VNi4Al3 in No. 123
functional: r2SCAN meta-GGA
nearest neighbours (Ni–Al): 2.46 Å
nearest neighbours (V–Ni): 2.46 Å

PrMn7O12 in C2/m
functional: r²SCAN+U
absorption of a small sphere in water (400 to 700 nm): 11 μm²/μm³
absorption of a small sphere in water (700 to 1350 nm): 21 μm²/μm³

NbFe2Pt3 in P4/mmm
functional: r2SCAN meta-GGA
absorption of a small sphere in water (400 to 700 nm): 12 μm²/μm³
absorption of a small sphere in water (700 to 1350 nm): 3.3 μm²/μm³

C8H6ClF3N2O4 in No. 2
functional: r²SCAN+rVV10
electron mass (along c): 5.3 m_e
electron mass (at 9° from a): 11 m_e

Ca2Fe2As2N in C2/m
functional: r2SCAN meta-GGA
Neel temperature: 373 K
mean field temperature: 1250 K
Curie Weiss temperature: -1320 K

NaTbSnCl6 in P-31c
functional: r²SCAN+rVV10 shifted to the HSE06 gap
remark: 4f levels left out
onset of direct absorption at 1 per μm: 4.40 eV
theoretical onset above band gap: 0.29 eV
onset of direct absorption at 10 per μm: 4.57 eV
direct absorption at 589 nm: 0.00 per μm
efficiency of an ideal solar cell 0.5 μm thick by direct absorption: 0.0 %

CaMg3Pd in No. 65
functional: r2SCAN meta-GGA
volume: 23.3 Å³/atom

Ti5NbO12 in No. 12
functional: r²SCAN+U
states at the Fermi level: 0.29 per eV per atom